## K3Ca2NpSe6 (C2/m, monoclinic)
r2SCAN+rVV10 results
energy above the convex hull: 24 meV/atom
atomisation energy per atom: 4.12 eV atom⁻¹
density: 4.33 g/cc
formation enthalpy with spin-orbit coupling: -1.765 eV atom⁻¹

## Li4GdSbO6 (C2, monoclinic)
DFT (r2SCAN) results
energy above the convex hull: 60 meV/atom
atomisation energy per atom: 4.82 eV atom⁻¹
density: 5.07 g/cc
formation enthalpy with spin-orbit coupling: -2.320 eV atom⁻¹

## PdAu3In (Cmcm, orthorhombic)
DFT (r2SCAN) results
⟨q_Bader⟩(Pd): -0.21 e
⟨q_Bader⟩(Au): -0.24 e
⟨q_Bader⟩(In): 0.92 e

## La3Pt2ZnIn3 (P-62m, hexagonal)
DFT (r2SCAN) results
average volume of lanthanum atoms by Bader partitioning: 22.2 Å3
average volume of platinum atoms by Bader partitioning: 28.6 Å3
average volume of zinc atoms by Bader partitioning: 19.4 Å3
average volume of indium atoms by Bader partitioning: 24.8 Å3

## 1T-Gd2CCl2 (P-3m1, trigonal)
r2SCAN+rVV10 shifted to the HSE06 gap results
calculated absorption onset energy minus bandgap: 0.02 eV
direct optical absorption onset E_onset at 10 μm⁻¹: 1.56 eV
linear absorption coefficient (direct transitions, 589 nm): 18 per μm
maximum theoretical PV efficiency for a 0.5-micrometer-thick absorber (direct absorption only): 31.7 %

## C17H12F12N12 (I-4, tetragonal)
r2SCAN+rVV10 results
2p orbital population per C atom (occupied states): 2.4
mean energy of the filled carbon 2p states measured from the valence band edge: -5.14 eV
1s orbital population per H atom (occupied states): 0.7
mean energy of the filled hydrogen 1s states measured from the valence band edge: -5.29 eV
2p orbital population per N atom (occupied states): 3.1
mean energy of the filled nitrogen 2p states measured from the valence band edge: -3.49 eV

## Gd3NbO7 (P-1, triclinic)
DFT (r2SCAN) results
ratio of bulk to shear moduli (K/G): 1.98
longitudinal sound velocity: 6.01 km/s
transverse acoustic velocity: 3.30 km/s
average sound speed v_avg: 3.68 km/s
characteristic Debye temperature Θ: 457 K
lower limit of lattice thermal conductivity: 1.2 W/(m K)

## Sn(NH3)2F4 (P2_1/c, monoclinic)
r2SCAN+rVV10 shifted to the HSE06 gap results
direct optical absorption onset E_onset at 1 μm⁻¹: 7.35 eV
calculated absorption onset energy minus bandgap: 0.23 eV
direct optical absorption onset E_onset at 10 μm⁻¹: 8.02 eV
linear absorption coefficient (direct transitions, 589 nm): 0.00 per μm
maximum theoretical PV efficiency for a 0.5-micrometer-thick absorber (direct absorption only): 0.0 %